{"compound": "CaCdO4SnZn", "space_group": "Pm", "method": "r2SCAN meta-GGA", "remark": "doubtful: the cell and its end members may not have kept one structure", "mixing energy relative to CaSnZn2O4 and CaSnCd2O4 in the Pmm2 structure [meV/atom]": -35.87}